compound, case, method, remark, segregation energy relative to the most stable bulk Ru site (negative = bound) [eV]
interstitial C at the asymmetric 22° grain boundary (10 -9 -1 7)/(5 -11 6 7) in hcp Ru, "site ranked 2 of 101 from the most stable by a learned potential, 0.84 solute atoms per nm²", DFT-r2SCAN, not checked against measurements; the solute changed the boundary's structure; includes a gain of the host's own, -1.80